AgBi (P63/mmc) by r2SCAN+rVV10 => plasma frequency 7.58 eV, rms Fermi velocity 11.4 ×10⁵ m/s, resistivity times mean free path 10.2 ×10⁻¹⁶ Ω m², lowest plasma frequency 7.50 eV, highest plasma frequency 7.76 eV, resistivity times mean free path along best axis 9.82 ×10⁻¹⁶ Ω m²
Tb4Mg3Co2 (P2/m) by r²SCAN => plasma frequency 1.99 eV, rms Fermi velocity 2.37 ×10⁵ m/s, resistivity times mean free path 32.6 ×10⁻¹⁶ Ω m², lowest plasma frequency 1.63 eV, highest plasma frequency 2.44 eV, resistivity times mean free path along best axis 25.2 ×10⁻¹⁶ Ω m²
Sr3Si5 (Fdd2) by r²SCAN => plasma frequency 0.88 eV, rms Fermi velocity 2.14 ×10⁵ m/s, resistivity times mean free path 153 ×10⁻¹⁶ Ω m², lowest plasma frequency 0.69 eV, highest plasma frequency 0.96 eV, resistivity times mean free path along best axis 129 ×10⁻¹⁶ Ω m²
YPt6Al (P4/mmm) by r²SCAN => plasma frequency 4.24 eV, rms Fermi velocity 3.98 ×10⁵ m/s, resistivity times mean free path 12.5 ×10⁻¹⁶ Ω m², lowest plasma frequency 3.96 eV, highest plasma frequency 4.38 eV, resistivity times mean free path along best axis 11.8 ×10⁻¹⁶ Ω m²
Ag5ZnGa8 (I-4) by r²SCAN => plasma frequency 4.44 eV, rms Fermi velocity 6.38 ×10⁵ m/s, resistivity times mean free path 17.1 ×10⁻¹⁶ Ω m², lowest plasma frequency 4.07 eV, highest plasma frequency 4.61 eV, resistivity times mean free path along best axis 16.0 ×10⁻¹⁶ Ω m²
LaMgCuIn (F-43m) by r²SCAN => plasma frequency 4.76 eV, rms Fermi velocity 7.12 ×10⁵ m/s, resistivity times mean free path 15.6 ×10⁻¹⁶ Ω m²
Pd2TiIn (P63/mmc) by r²SCAN => plasma frequency 3.41 eV, rms Fermi velocity 5.09 ×10⁵ m/s, resistivity times mean free path 22.7 ×10⁻¹⁶ Ω m², lowest plasma frequency 2.48 eV, highest plasma frequency 4.76 eV, resistivity times mean free path along best axis 11.8 ×10⁻¹⁶ Ω m²
AgTeSe2 (I4mm) by r²SCAN => plasma frequency 5.88 eV, rms Fermi velocity 10.1 ×10⁵ m/s, resistivity times mean free path 18.3 ×10⁻¹⁶ Ω m², lowest plasma frequency 0.56 eV, highest plasma frequency 7.19 eV, resistivity times mean free path along best axis 12.3 ×10⁻¹⁶ Ω m²
Ru2SnP (Pmmn) by r²SCAN => plasma frequency 3.55 eV, rms Fermi velocity 3.83 ×10⁵ m/s, resistivity times mean free path 16.6 ×10⁻¹⁶ Ω m², lowest plasma frequency 3.18 eV, highest plasma frequency 3.97 eV, resistivity times mean free path along best axis 12.7 ×10⁻¹⁶ Ω m²
Mo2Ni6P3 (Pmmn) by r²SCAN => plasma frequency 2.03 eV, rms Fermi velocity 1.64 ×10⁵ m/s, resistivity times mean free path 22.1 ×10⁻¹⁶ Ω m², lowest plasma frequency 1.84 eV, highest plasma frequency 2.30 eV, resistivity times mean free path along best axis 17.0 ×10⁻¹⁶ Ω m²
bcc Cr by r²SCAN => plasma frequency 1.98 eV, rms Fermi velocity 4.31 ×10⁵ m/s, resistivity times mean free path 57.3 ×10⁻¹⁶ Ω m²
Ba5MgAg4 (P4/mmm) by r²SCAN => plasma frequency 3.77 eV, rms Fermi velocity 4.62 ×10⁵ m/s, resistivity times mean free path 17.3 ×10⁻¹⁶ Ω m², lowest plasma frequency 3.73 eV, highest plasma frequency 3.84 eV, resistivity times mean free path along best axis 16.9 ×10⁻¹⁶ Ω m²
Pt8Zn2As (P4/mmm) by r²SCAN => plasma frequency 4.47 eV, rms Fermi velocity 3.89 ×10⁵ m/s, resistivity times mean free path 10.7 ×10⁻¹⁶ Ω m², lowest plasma frequency 4.20 eV, highest plasma frequency 4.60 eV, resistivity times mean free path along best axis 10.2 ×10⁻¹⁶ Ω m²
LaNi4In (F-43m) by r²SCAN => plasma frequency 2.16 eV, rms Fermi velocity 2.32 ×10⁵ m/s, resistivity times mean free path 25.3 ×10⁻¹⁶ Ω m²
Zr2TaGe2 (P4/mbm) by r²SCAN => plasma frequency 3.45 eV, rms Fermi velocity 4.91 ×10⁵ m/s, resistivity times mean free path 21.0 ×10⁻¹⁶ Ω m², lowest plasma frequency 3.26 eV, highest plasma frequency 3.55 eV, resistivity times mean free path along best axis 20.1 ×10⁻¹⁶ Ω m²
Y2RhPt (Fm-3m) by r²SCAN => plasma frequency 6.35 eV, rms Fermi velocity 8.52 ×10⁵ m/s, resistivity times mean free path 10.5 ×10⁻¹⁶ Ω m²
LaPt2Zn3 (C2/m) by r²SCAN => plasma frequency 4.15 eV, rms Fermi velocity 5.61 ×10⁵ m/s, resistivity times mean free path 17.0 ×10⁻¹⁶ Ω m², lowest plasma frequency 3.04 eV, highest plasma frequency 5.20 eV, resistivity times mean free path along best axis 11.0 ×10⁻¹⁶ Ω m²
YSb3 (Pmm2) by r2SCAN+rVV10 => plasma frequency 1.86 eV, rms Fermi velocity 9.43 ×10⁵ m/s, resistivity times mean free path 155 ×10⁻¹⁶ Ω m², lowest plasma frequency 0.66 eV, highest plasma frequency 3.04 eV, resistivity times mean free path along best axis 66.0 ×10⁻¹⁶ Ω m²
Ti5Mn4In (P4/mmm) by r²SCAN => plasma frequency 3.16 eV, rms Fermi velocity 3.04 ×10⁵ m/s, resistivity times mean free path 16.3 ×10⁻¹⁶ Ω m², lowest plasma frequency 2.18 eV, highest plasma frequency 3.55 eV, resistivity times mean free path along best axis 12.7 ×10⁻¹⁶ Ω m²
LaTa2Ru3 (P4/mmm) by r²SCAN => plasma frequency 4.50 eV, rms Fermi velocity 4.75 ×10⁵ m/s, resistivity times mean free path 12.8 ×10⁻¹⁶ Ω m², lowest plasma frequency 4.14 eV, highest plasma frequency 4.67 eV, resistivity times mean free path along best axis 12.5 ×10⁻¹⁶ Ω m²
Mo2AlSi3 (P1) by r²SCAN => plasma frequency 2.39 eV, rms Fermi velocity 3.11 ×10⁵ m/s, resistivity times mean free path 29.6 ×10⁻¹⁶ Ω m², lowest plasma frequency 1.94 eV, highest plasma frequency 3.06 eV, resistivity times mean free path along best axis 18.6 ×10⁻¹⁶ Ω m²
Sc2NiZn (P4/mmm) by r²SCAN => plasma frequency 4.91 eV, rms Fermi velocity 4.84 ×10⁵ m/s, resistivity times mean free path 10.2 ×10⁻¹⁶ Ω m², lowest plasma frequency 4.75 eV, highest plasma frequency 5.22 eV, resistivity times mean free path along best axis 9.04 ×10⁻¹⁶ Ω m²
La2Pt4Ga3Si (P-4m2) by r²SCAN => plasma frequency 4.10 eV, rms Fermi velocity 4.90 ×10⁵ m/s, resistivity times mean free path 14.7 ×10⁻¹⁶ Ω m², lowest plasma frequency 2.32 eV, highest plasma frequency 4.75 eV, resistivity times mean free path along best axis 11.0 ×10⁻¹⁶ Ω m²
ordered Hf1.5Zr0.5Co (Fmm2) by r²SCAN => plasma frequency 2.57 eV, rms Fermi velocity 2.55 ×10⁵ m/s, resistivity times mean free path 20.1 ×10⁻¹⁶ Ω m², lowest plasma frequency 2.49 eV, highest plasma frequency 2.70 eV, resistivity times mean free path along best axis 18.6 ×10⁻¹⁶ Ω m²
SrNb3Se6 (P63/mcm) by r2SCAN+rVV10 => plasma frequency 1.93 eV, rms Fermi velocity 2.90 ×10⁵ m/s, resistivity times mean free path 38.4 ×10⁻¹⁶ Ω m², lowest plasma frequency 1.15 eV, highest plasma frequency 2.22 eV, resistivity times mean free path along best axis 29.1 ×10⁻¹⁶ Ω m²
MgRhBi (F-43m) by r²SCAN => plasma frequency 6.25 eV, rms Fermi velocity 7.39 ×10⁵ m/s, resistivity times mean free path 9.47 ×10⁻¹⁶ Ω m²
Ba3Pd3Zn (C2/m) by r²SCAN => plasma frequency 2.17 eV, rms Fermi velocity 3.80 ×10⁵ m/s, resistivity times mean free path 43.4 ×10⁻¹⁶ Ω m², lowest plasma frequency 1.92 eV, highest plasma frequency 2.39 eV, resistivity times mean free path along best axis 33.7 ×10⁻¹⁶ Ω m²
Sc5Co2Cu (I4/mcm) by r²SCAN => plasma frequency 2.13 eV, rms Fermi velocity 1.95 ×10⁵ m/s, resistivity times mean free path 22.7 ×10⁻¹⁶ Ω m², lowest plasma frequency 2.06 eV, highest plasma frequency 2.17 eV, resistivity times mean free path along best axis 22.1 ×10⁻¹⁶ Ω m²
LaMgPd4 (F-43m) by r²SCAN => plasma frequency 3.87 eV, rms Fermi velocity 4.88 ×10⁵ m/s, resistivity times mean free path 16.6 ×10⁻¹⁶ Ω m²
Mg2Pd3Au3 (Pmmm) by r²SCAN => plasma frequency 5.35 eV, rms Fermi velocity 9.09 ×10⁵ m/s, resistivity times mean free path 16.9 ×10⁻¹⁶ Ω m², lowest plasma frequency 4.89 eV, highest plasma frequency 5.65 eV, resistivity times mean free path along best axis 15.7 ×10⁻¹⁶ Ω m²
La2MgAl3 (R-3m) by r²SCAN => plasma frequency 3.84 eV, rms Fermi velocity 5.11 ×10⁵ m/s, resistivity times mean free path 18.8 ×10⁻¹⁶ Ω m², lowest plasma frequency 3.20 eV, highest plasma frequency 4.12 eV, resistivity times mean free path along best axis 17.4 ×10⁻¹⁶ Ω m²
Fe5Si3 (Im-3m) by r²SCAN => plasma frequency 1.86 eV, rms Fermi velocity 1.74 ×10⁵ m/s, resistivity times mean free path 28.1 ×10⁻¹⁶ Ω m², spin polarisation of current 100 %